DFT results

When an yttrium dopant on a calcium site in orthorhombic Ca2Si (Wyck. 4c, x/a = 0.15, y/b = 0.25, z/c = 0.58) is calculated with DFT-HSE06 (remark: further charges may be stable), the transition level above valence band (+1/0) is 0.71 eV and the transition level below conduction band (+1/0) is 0.00 eV.
When Pm on Dy's site in Dy2O3 in Ia-3 (site 24d at 0.28 0 0.25) is calculated with r2SCAN with HSE06 band edges, the unpaired electrons outside 4f shells (charge 0) is 0.00 and the unpaired electrons outside 4f shells (charge -1) is 1.
When Ga6Co5(011) surface in Immm, orthorhombic (top layer Ga, then Co and Ga) is calculated with DFT-r2SCAN, the moment within spheres of topmost atoms (Co) is 1.41 μB.
We ran DFT-HSE06 on AlAgTeSe(110) surface in I212121, orthorhombic (top layer Se, then AgAl, from the bulk band edges) and found that its ionization potential is 6.1 eV.
When Se vacancy in TlRe3Se4Cl2 in P-1 (site 2i at 0.46 0.86 0.9) is calculated with r2SCAN+rVV10 with HSE06 band edges, the zero phonon line (electron capture at charge +1) is 1.77 eV, the relaxation energy (electron capture at charge +1) is 0.18 eV, the mean phonon energy (electron capture at charge +1) is 28 meV, the lower bound on the Huang Rhys factor (electron capture at charge +1) is 6.4, the classical barrier to nonradiative capture (electron capture at charge +1) is 3.45 eV and the emission peak if radiative (electron capture at charge +1) is 1.59 eV.
We ran r2SCAN with HSE06 band edges on a chromium dopant on a tantalum site in orthorhombic TaBiO4 and found that its zero phonon line (electron capture at charge -1) is 2.29 eV, its relaxation energy (electron capture at charge -1) is 1.14 eV, its mean phonon energy (electron capture at charge -1) is 73 meV, its lower bound on the Huang Rhys factor (electron capture at charge -1) is 15.5, its classical barrier to nonradiative capture (electron capture at charge -1) is 0.29 eV and its emission peak if radiative (electron capture at charge -1) is 1.15 eV.
When a hydrogen interstitial in VBiCa2O6 in Cmc21, orthorhombic (in the growth regime where the defect forms most readily) is calculated with r2SCAN with HSE06 band edges (remark: further charges may be stable), the formation energy with Fermi level in mid gap is 1.03 eV.
When Cu5YBa2S6(010) surface in C2/m, monoclinic (top layer Cu5YBa2S6, then Cu5YBa2S6) is calculated with DFT-r2SCAN, the tensile surface stress averaged over directions is 0.7 N/m.